* Al2NP (#160), +1.6% uniaxial strain along [1-100]: r²SCAN+D3(BJ)-ATM lowest optical phonon frequency at Γ (imaginary shown as negative) 161.7 cm-1
* Cs2PdF6 (Fm-3m): SevenNet-0+D3(BJ) (machine-learned potential) lowest optical phonon frequency at Γ (imaginary shown as negative) 59.42 cm-1
* Ga3P2As (#156), +2.25% uniaxial strain along [0001], other dimensions held: DFT (LDA) lowest optical phonon frequency at Γ (imaginary shown as negative) 64.69 cm-1
* Sc2Te3 (#15), +2% biaxial strain in the (001) plane: DFT-PBEsol lowest optical phonon frequency at Γ (imaginary shown as negative) 64.41 cm-1
* rutile SnO2 (#136), +3% uniaxial strain along [001]: DFT-PBEsol lowest optical phonon frequency at Γ (imaginary shown as negative) 110.2 cm-1
* Ga4TeSe2S (#156): PET-MAD-S 1.6+D3(BJ) (machine-learned potential) lowest optical phonon frequency at Γ (imaginary shown as negative) 20.25 cm-1
* Li2MgPb (#225): DFT (r2SCAN) lowest optical phonon frequency at Γ (imaginary shown as negative) 127.3 cm-1
* InGaSe2 (#160), +1.5% uniaxial strain along [1-100]: r²SCAN+D3(BJ) lowest optical phonon frequency at Γ (imaginary shown as negative) 47.59 cm-1
* SnSiO4 (#82), +0.5% biaxial strain in the (110) plane: DFT-PBEsol lowest optical phonon frequency at Γ (imaginary shown as negative) 117.2 cm-1, relative permittivity ε_r (electronic contribution, averaged over directions) 2.623, n_avg (long-wavelength limit, mean over directions) 1.619
* InGa3Se3S (#156), at 4 GPa: PET-OMat-S+D3(BJ) (machine-learned potential) lowest optical phonon frequency at Γ (imaginary shown as negative) 27.21 cm-1
* CdHg3Te4 (P-4m2), +4.5% shear strain between [100] and [001]: WC lowest optical phonon frequency at Γ (imaginary shown as negative) 22.54 cm-1
* cubic perovskite KNiF3 (#221): LDA+U (remark: not the ground state) lowest optical phonon frequency at Γ (imaginary shown as negative) 153.9 cm-1
* NaMgAs (P4/nmm), +2.4% biaxial strain in the (001) plane: SevenNet-0+D3(BJ) (machine-learned potential) lowest optical phonon frequency at Γ (imaginary shown as negative) 86.89 cm-1
* zincblende InSb (#216), +0.5% uniaxial strain along [111]: PET-MAD-S 1.6 (machine-learned potential) lowest optical phonon frequency at Γ (imaginary shown as negative) 173.7 cm-1
* IrPdSi2 (Pmm2): DFT-PBE lowest optical phonon frequency at Γ (imaginary shown as negative) 108.3 cm-1
* AlNbO4 (Cmmm), +3% uniaxial strain along [001], other dimensions held: DFT (LDA) lowest optical phonon frequency at Γ (imaginary shown as negative) -104.3 cm-1, relative permittivity ε_r (electronic contribution, averaged over directions) 5.171, n_avg (long-wavelength limit, mean over directions) 2.274